First-principles data

Neutral V<sub>O</sub> in SrIrCoO<sub>6</sub> [#149] (calculated in a cell of 27 atoms) was studied in PBEsol+DMFT, where its largest screened d-shell local moment in the paramagnetic phase equals 0.085 Bohr magnetons and its maximum short-time (τ = 0) d-shell moment equals 1.371 Bohr magnetons.

Within PBEsol+DMFT, Sc<sub>La</sub> in La<sub>2</sub>RhCo<sub>3</sub>As<sub>4</sub> [#115] (doped with 25% scandium) is found to have a largest screened d-shell local moment in the paramagnetic phase of 0.570 Bohr magnetons and a maximum short-time (τ = 0) d-shell moment of 1.512 Bohr magnetons.

Within PBEsol+DMFT, neutral Vac<sub>Pt</sub> (site 2 of 5) in VPt<sub>14</sub>Ni [#123] (calculated in a cell of 32 atoms) is found to have a largest screened d-shell local moment in the paramagnetic phase of 0.545 Bohr magnetons and a maximum short-time (τ = 0) d-shell moment of 1.948 Bohr magnetons.

Ru2GeSi [Fm-3m] was studied in PBEsol+DMFT, where its largest screened d-shell local moment in the paramagnetic phase equals 0.000 Bohr magnetons, its maximum short-time (τ = 0) d-shell moment equals 1.419 Bohr magnetons and its mass enhancement factor equals 1.074.

Ni<sub>8</sub>Al [#139] was studied in PBEsol+DMFT, where its largest screened d-shell local moment in the paramagnetic phase equals 0.231 Bohr magnetons and its maximum short-time (τ = 0) d-shell moment equals 1.026 Bohr magnetons.

A (100) film of Hf2IrCo2 (about 10 Å thick (on the ordered crystal's own axes)) was studied in PBEsol+DMFT, where its largest screened d-shell local moment in the paramagnetic phase equals 1.225 Bohr magnetons, its maximum short-time (τ = 0) d-shell moment equals 1.705 Bohr magnetons and its mass enhancement factor equals 2.333.

B2 CoFe [Pm-3m] was studied in PBEsol+DMFT, where its largest screened d-shell local moment in the paramagnetic phase equals 2.418 Bohr magnetons and its maximum short-time (τ = 0) d-shell moment equals 2.682 Bohr magnetons.

Fe<sub>4</sub>Co<sub>3</sub> (001) [#139] (9.8 Å thick film) was studied in PBEsol+DMFT, where its largest screened d-shell local moment in the paramagnetic phase equals 2.794 Bohr magnetons and its maximum short-time (τ = 0) d-shell moment equals 2.920 Bohr magnetons.

Neutral Vac<sub>V</sub> in Ta<sub>3</sub>TiVC<sub>5</sub> [#160] (calculated in a cell of 40 atoms) was studied in PBEsol+DMFT, where its largest screened d-shell local moment in the paramagnetic phase equals 0.181 Bohr magnetons and its maximum short-time (τ = 0) d-shell moment equals 1.745 Bohr magnetons.

Within PBEsol+DMFT, Sn-site vanadium in chalcopyrite ZnSnSb<sub>2</sub> (substituted fraction x = 1/8) is found to have a largest screened d-shell local moment in the paramagnetic phase of 3.143 Bohr magnetons and a maximum short-time (τ = 0) d-shell moment of 3.422 Bohr magnetons.

Within PBEsol+DMFT, FeCo<sub>3</sub> [#166] is found to have a largest screened d-shell local moment in the paramagnetic phase of 1.282 Bohr magnetons, a maximum short-time (τ = 0) d-shell moment of 2.172 Bohr magnetons and a mass enhancement factor of 2.182.

Within PBEsol+DMFT, a sheet of Ni2AsSe2 [P63/mmc] (2 layers) is found to have a largest screened d-shell local moment in the paramagnetic phase of 0.072 Bohr magnetons, a maximum short-time (τ = 0) d-shell moment of 1.044 Bohr magnetons and a mass enhancement factor of 1.170.